{"compound": "elementary step Ru(cyclo[C(CHCH3)CHCHCHCHCH])(CH2CHCHCH2)(ads) → Ru(CH2CHCHCH2)(ads) + cyclo[C(CHCH3)CHCHCHCHCH](ads) on the Ru(0001) surface", "method": "harmonic transition-state theory on rev-vdW-DF2", "remark": "this method missed its lab check on barriers; the saddle has no imaginary mode on a rigid slab; the barrier may be too low, as DFT didn't follow the whole path", "log10 of the forward rate constant in s⁻¹ (200 °C)": 8.2, "log10 of the forward rate constant in s⁻¹ (300 °C)": 9.1, "log10 of the forward rate constant in s⁻¹ (400 °C)": 9.7, "log10 of the backward rate constant in s⁻¹ (300 °C, per site at unit coverages)": 5.8}
{"compound": "elementary step CCCC* + * → CCC* + C* on Rh(111)", "method": "harmonic transition-state theory on RPBE//rev-vdW-DF2", "log10 of the forward rate constant in s⁻¹ (200 °C)": -0.3, "log10 of the forward rate constant in s⁻¹ (300 °C)": 2.0, "log10 of the forward rate constant in s⁻¹ (400 °C)": 3.6, "log10 of the backward rate constant in s⁻¹ (300 °C, per site at unit coverages)": 0.0}
{"compound": "reaction Mo((CH3)3CN)2Cl2* + B* → Mo((CH3)3CN)2Cl* + BCl* on Mo(110)", "method": "harmonic transition-state theory on RPBE//rev-vdW-DF2", "remark": "the barrier may be far too high, as the path may not begin at the reactant's lowest pose", "log10 of the forward rate constant in s⁻¹ (200 °C, per site at unit coverages)": -4.0, "log10 of the forward rate constant in s⁻¹ (300 °C, per site at unit coverages)": -1.1, "log10 of the forward rate constant in s⁻¹ (400 °C, per site at unit coverages)": 0.9, "log10 of the backward rate constant in s⁻¹ (300 °C, per site at unit coverages)": 0.5}
{"compound": "surface step CH3CHC(O)CHCHCHC* + O* → CH3CHC(O)CCHCHC* + OH* on the (111) face of iridium", "method": "harmonic transition-state theory on rev-vdW-DF2", "remark": "this method missed its lab check on barriers", "log10 of the forward rate constant in s⁻¹ (200 °C, per site at unit coverages)": 1.9, "log10 of the forward rate constant in s⁻¹ (300 °C, per site at unit coverages)": 3.9, "log10 of the forward rate constant in s⁻¹ (400 °C, per site at unit coverages)": 5.3, "log10 of the backward rate constant in s⁻¹ (300 °C, per site at unit coverages)": 7.4}
{"compound": "*Al(C2H5)3 + *RuCl2(CO)3 → *Al(C2H5)3Cl + *RuCl(CO)3 on Al-terminated RuAl(100)", "method": "harmonic transition-state theory on r2SCAN+rVV10//rev-vdW-DF2", "remark": "the same calculation in rev-vdW-DF2 missed its lab check on barriers; only an estimate, as no saddle converged", "log10 of the forward rate constant in s⁻¹ (200 °C, per site at unit coverages)": 9.3, "log10 of the forward rate constant in s⁻¹ (300 °C, per site at unit coverages)": 9.8, "log10 of the forward rate constant in s⁻¹ (400 °C, per site at unit coverages)": 10.2}
{"compound": "the reaction SiH2SiH2* → 2 SiH2* on Si-terminated hexagonal MoSi2(10-11)", "method": "harmonic transition-state theory on optB88-vdW//rev-vdW-DF2", "remark": "the same calculation in rev-vdW-DF2 missed its lab check on barriers; the saddle has no imaginary mode on a rigid slab", "log10 of the forward rate constant in s⁻¹ (200 °C)": 8.3, "log10 of the forward rate constant in s⁻¹ (300 °C)": 9.2, "log10 of the forward rate constant in s⁻¹ (400 °C)": 9.8, "log10 of the backward rate constant in s⁻¹ (300 °C, per site at unit coverages)": 6.7}